formula  space group  lab value  method  QP energy gap at the vertex-corrected QSGW level [eV]  E_g^dir (QSGW + vertex) [eV]
tetragonal CaCsP  P4/nmm  -  QSGW with the vertex  2.99  3.19
GaSe  Pnnm  GaSe (layered): band gap = 2.05 eV; GaSe (ε, P-6m2): smallest direct gap = 2.13 eV (single crystal, 4.2 K, magneto-optical absorption)  QSGW with the vertex  1.91  2.43
rock-salt NaF  Fm-3m  band gap = 11.6 eV (NaCl structure), band gap = 11.5 eV  QSGW with the vertex  13.12  13.12
rhombohedral Cd3P2  R-3  Cd3P2 (P42/nmc): band gap = 0.55 eV (bulk), band gap = 0.5 eV  QSGW with the vertex  0.41  0.41
hexagonal RbSbSn  P63mc  -  QSGW with the vertex  0.80  0.85
rhombohedral S  R-3  S (orthorhombic, Fddd): band gap = 2.6 eV  QSGW with the vertex  3.87  3.89
orthorhombic BaCaSn  Pnma  -  QSGW with the vertex  0.73  0.76
triclinic Be5O24Si6Zn7  P1  -  QSGW with the vertex  8.23  8.23